DFT results

La₅GeBi₄ [I4/m, #87] | r2SCAN+rVV10 | nearest-neighbour bond length d(La–Ge): 3.15 Å | nearest-neighbour bond length d(La–Bi): 3.28 Å
Pd₆CeLa [P4/mmm, #123] | r2SCAN | nearest-neighbour bond length d(Ce–Pd): 2.91 Å | nearest-neighbour Pd–Pd distance: 2.91 Å | nearest-neighbour bond length d(La–Pd): 2.95 Å
PuCuBr₅ [C2/c, #15] | r2SCAN+rVV10 | nearest-neighbour bond length d(Cu–Br): 2.39 Å | nearest-neighbour bond length d(Pu–Br): 2.75 Å
Ni₅Te [P-62m, #189] | r2SCAN | nearest-neighbour Ni–Ni distance: 2.51 Å | nearest-neighbour bond length d(Ni–Te): 2.56 Å
Ga₂Pt₈Ge [C2/m, #12] | r2SCAN | nearest-neighbour bond length d(Pt–Ge): 2.47 Å | nearest-neighbour bond length d(Pt–Ga): 2.53 Å
NpLaK₂Te₄ [P2/m, #10] | r2SCAN+rVV10 | nearest-neighbour bond length d(Np–Te): 3.18 Å | nearest-neighbour bond length d(La–Te): 3.23 Å | nearest-neighbour bond length d(K–Te): 3.49 Å
SrLiIBr₂ [P2₁/m, #11] | r2SCAN+rVV10 | nearest-neighbour bond length d(Li–Br): 2.53 Å | nearest-neighbour bond length d(Sr–Br): 3.10 Å | nearest-neighbour bond length d(Sr–I): 3.30 Å
CsVF3 [Pm-3m] | r2SCAN+U | nearest-neighbour bond length d(V–F): 2.14 Å | nearest-neighbour bond length d(Cs–F): 3.03 Å
Fe₃La₂Si₅ [Ibam, #72] | r2SCAN | nearest-neighbour bond length d(Fe–Si): 2.38 Å | nearest-neighbour bond length d(La–Si): 3.03 Å
CdZnCl4 [C2/m] | r2SCAN+rVV10 | nearest-neighbour bond length d(Zn–Cl): 2.45 Å | nearest-neighbour bond length d(Cd–Cl): 2.61 Å
Cu2Ga [Pnma] | r2SCAN | nearest-neighbour bond length d(Cu–Ga): 2.54 Å
TiHfC₂ [R-3m, #166] | r2SCAN | nearest-neighbour bond length d(Ti–C): 2.21 Å | nearest-neighbour bond length d(Hf–C): 2.28 Å
Li2MnBr5 [Cm] | r2SCAN+U+rVV10 | nearest-neighbour bond length d(Mn–Br): 2.46 Å | nearest-neighbour bond length d(Li–Br): 2.58 Å
Pt₂Rh [P-3m1, #164] | r2SCAN | nearest-neighbour bond length d(Rh–Pt): 2.73 Å
Rb2PdI2Cl2 [Pmm2] | r2SCAN+rVV10 | nearest-neighbour bond length d(Pd–Cl): 2.38 Å | nearest-neighbour bond length d(Pd–I): 2.59 Å | nearest-neighbour bond length d(Rb–Cl): 3.30 Å
Sc2ZrZn2 [P4/mbm] | r2SCAN | nearest-neighbour Zn–Zn distance: 2.71 Å | nearest-neighbour bond length d(Sc–Zn): 2.77 Å | nearest-neighbour bond length d(Zr–Zn): 3.06 Å